DFT results

With rev-vdW-DF2//r2SCAN+rVV10, we obtain for the reaction O-ZrCl3* + NH3 → O-ZrCl2(NH2)* + HCl (co-reactant's ligand exchange; following O-H* + ZrCl4 → O-ZrCl3* + HCl; the grafted Zr is bonded to one O and one OH of the surface) on α-cristobalite SiO₂(101) terminated by 4.9 non-geminal single silanol groups per nm² (lateral cell area of 1.63 nm²) (remark: r2SCAN+rVV10 missed its lab check on barriers) a barrier height referenced to the adsorbed state of 1.75 eV, an apparent barrier referenced to separated reactants of 0.63 eV, a reverse barrier from the adsorbed products of 0.01 eV and an overall energy barrier including desorption (largest rise from any state to a later one) of 2.02 eV.